ZrCo5 (F-43m), uniaxial strain ε = -3.6% along [111]
functional: GGA-PBEsol
cell volume per atom: 11.9 Å3/atom